First-principles data

Crystal  Symmetry  Functional  Volume [Å³/atom]
NbVO2F6  Cm  r²SCAN+rVV10  12.3
KRh2Sb2  I4/mmm  r²SCAN+rVV10  24.6